Calculated properties

Crystal; Symmetry; Functional; Remark; Computed band gap [eV]
ReCaO4Cl; C2/m; HSE; -; 4.16
Pd2Lu2O7; Fd-3m; HSE; -; 2.81
LiAlCr4S8; F-43m; HSE; -; 2.58
K2Rb3CsAs2; P3m1; HSE; -; 0.56
MnCo2Te3; P2_1/m; HSE; -; 0.00
Ho2CF2; P-3m1; HSE; 4f levels left out; 1.93
NaMgPO4; Pnma; HSE; -; 6.91
Sn3Rh4NiSr2; P-4m2; r²SCAN; -; 0.00
LiNaO; P4/nmm; HSE; -; 5.10
IrAsTe; P2_13; HSE; -; 1.48
MgRhGa2; P21/c; r²SCAN; -; 0.00
Pt2Ir3Rh2; Cmmm; r²SCAN; -; 0.00
PbAmI4; C2/m; HSE; -; 1.83
AgCs2AsSe4; P-1; r²SCAN+rVV10; -; 1.11
BaCsSb; P4/nmm; HSE; -; 1.68
chalcopyrite Ga0.5Al0.5As; -; HSE; -; 2.08